At the r²SCAN+U level, La2CoCrO6 (P21/c) (at 600 K) shows a median free path (heat carriers) of 17 nm, a median speed (heat carriers) of 3.1 km/s and a median lifetime (heat carriers) of 4.8 ps.
At the r2SCAN level, CrY2O6 (C2/c) (at T = 300 K) shows a median free path (heat carriers) of 3.9 nm, a median speed (heat carriers) of 2.8 km/s and a median lifetime (heat carriers) of 1.4 ps.
At the r²SCAN+rVV10 level, PdSe2 (P21/c) (at T = 300 K) shows a median free path (heat carriers) of 56 nm, a median speed (heat carriers) of 2.3 km/s and a median lifetime (heat carriers) of 23 ps.
At the r2SCAN level, Zn2Ge2As3P (C2) (at T = 300 K) shows a median free path (heat carriers) of 220 nm, a median speed (heat carriers) of 2.8 km/s and a median lifetime (heat carriers) of 62 ps.
At the r2SCAN level, MgBaF4 (Cmc21) (at T = 300 K) shows a median free path (heat carriers) of 14 nm, a median speed (heat carriers) of 2.4 km/s and a median lifetime (heat carriers) of 5.5 ps.
According to r²SCAN+rVV10, AlLaTe3 (C2/m) (at T = 300 K) has a median free path (heat carriers) of 28 nm, a median speed (heat carriers) of 1.7 km/s and a median lifetime (heat carriers) of 13 ps.
According to r²SCAN+U, BaSr2Fe2O6 (I4/mmm) (at 300 K) has a median free path (heat carriers) of 21 nm, a median speed (heat carriers) of 3.0 km/s and a median lifetime (heat carriers) of 6.5 ps.
At the r2SCAN level, ZnSrO2 (Pnma) (at T = 600 K) shows a median free path (heat carriers) of 10 nm, a median speed (heat carriers) of 2.8 km/s and a median lifetime (heat carriers) of 3.2 ps.
At the r²SCAN+rVV10 level, Fe2CsS3 (Cmcm) (at T = 300 K) shows a median free path (heat carriers) of 14 nm, a median speed (heat carriers) of 2.0 km/s and a median lifetime (heat carriers) of 6.2 ps.
According to r²SCAN+U, Sn2CoO5 (Cmcm) (at T = 600 K) has a median free path (heat carriers) of 22 nm, a median speed (heat carriers) of 3.0 km/s and a median lifetime (heat carriers) of 5.7 ps.
At the r2SCAN level, RhPtF6 (P-1) (at T = 300 K) shows a median free path (heat carriers) of 30 nm, a median speed (heat carriers) of 2.8 km/s and a median lifetime (heat carriers) of 9.6 ps.
According to r2SCAN, ordered Ga0.25Al0.75N (P-43m) (at T = 600 K) has a median free path (heat carriers) of 73 nm, a median speed (heat carriers) of 5.2 km/s and a median lifetime (heat carriers) of 14 ps.